Q: What does r2SCAN give for palladium silver sulfide (Pd6Ag2S) (Fm-3m, No. 225)?
A: The net spin moment is 0.00 μB per atom.

Q: What does r2SCAN give for the Zr-Ta-Ni compound ZrTaNi6 (P-6m2, No. 187)?
A: The net spin moment is 0.00 μB per atom.

Task: estimate the r2SCAN result for iron aluminum silicide (FeAlSi) (Cmce, No. 64).
Answer: net spin moment 0.00 μB per atom

Q: What does HSEsol give for AsPSiZn (I2_12_12_1, No. 24)?
A: The net spin moment is 0.00 μB per atom.

Q: What does r2SCAN give for lithium copper oxide (LiCu2O2) (Pnma, No. 62)?
A: The net spin moment is 0.00 μB per atom.

Task: estimate the r2SCAN result for lead mercury oxide (PbHg2O4) (C2/m, No. 12).
Answer: net spin moment 0.00 μB per atom

Task: estimate the r2SCAN result for tantalum vanadium boride (TaVB3) (Cmcm, No. 63).
Answer: net spin moment 0.00 μB per atom

Q: What does r2SCAN give for the Mg-Pt-Ga compound Mg2PtGa (P6_3/mmc, No. 194)?
A: The net spin moment is 0.00 μB per atom.

Q: What does r2SCAN give for Ca3Ac2Si4 (P21/c)?
A: The net spin moment is 0.00 μB per atom.

Task: estimate the r2SCAN+rVV10 result for platinum telluride (Pt2Te) (Fm-3m, No. 225).
Answer: net spin moment 0.00 μB per atom

Task: estimate the r2SCAN result for ordered Ta0.5Nb2.5C2 (C2/m, No. 12).
Answer: net spin moment 0.00 μB per atom

Q: What does r2SCAN give for the Cs-Au-Pb compound CsAu3Pb4 (Cmcm, No. 63)?
A: The net spin moment is 0.00 μB per atom.

Task: estimate the r2SCAN result for vanadium sulfide (V5S4) (I4/m, No. 87).
Answer: net spin moment 0.00 μB per atom

Task: estimate the r2SCAN+rVV10 result for the Hg-Sn compound Hg7Sn (P-6m2, No. 187).
Answer: net spin moment 0.00 μB per atom

Task: estimate the r2SCAN+rVV10 result for RbNaS (P4/nmm).
Answer: net spin moment 0.00 μB per atom

Task: estimate the r2SCAN result for the Sc-Nb-Ru compound Sc5NbRu6 (P-3m1, No. 164).
Answer: net spin moment 0.00 μB per atom

Task: estimate the r2SCAN result for scandium lead carbide (Sc4Pb2C) (I4/mmm, No. 139).
Answer: net spin moment 0.00 μB per atom

Q: What does rev-vdW-DF2 give for Y3C2 (P-3m1)?
A: The net spin moment is 0.00 μB per atom.

Q: What does r2SCAN give for the Pr-Au-Sn compound PrAuSn (P6_3mc, No. 186) (remark: 4f moments left out)?
A: The net spin moment is 0.00 μB per atom.

Task: estimate the r2SCAN result for CuPt-ordered GaAs0.5P0.5 (R3m, No. 160).
Answer: net spin moment 0.00 μB per atom

Q: What does r2SCAN give for HfNi4As2 (P42/mnm)?
A: The net spin moment is 0.00 μB per atom.

Q: What does r2SCAN give for CdSSeZn (R3m, No. 160)?
A: The net spin moment is 0.00 μB per atom.

Q: What does r2SCAN+rVV10 give for Na2S3Si (Cmc2_1, No. 36)?
A: The net spin moment is 0.00 μB per atom.

Task: estimate the HSE06 result for ordered Ba0.8Sr0.2O (I4/m, No. 87).
Answer: net spin moment 0.00 μB per atom